DFT results

Formula	Space group	System	Functional	Largest spin moment on one atom [μB]
ScNiSb	F-43m	in the LuNiSb lattice	WC	0.000